Within HSE06, neutral V_Ti (site 3 of 3) in HfTi₆SiC₄ (space group P-6m2) (48-atom cell) is found to have a density of states within about 0.4 eV of the Fermi level of 0.324 states/eV per atom.
Within HSE06, the (100) facet of yttrium nickel antimonide YNi₂Sb₂ (space group P4/nmm) (6.5 Å film) is found to have a work function of 4.24 eV.